Simulation summary

Crystal & Space group & Theory & Superconducting critical temperature Tc at μ* = 0.10 [K] & Superconducting critical temperature Tc at μ* = 0.16 [K] \\
\hline
Ca₂Pd₂In & C2/c, no. 15 & r²SCAN & 0.00 & 0.00 \\
ScTe₄ & P4/mcc, no. 124 & r²SCAN & 2.9 & 1.3 \\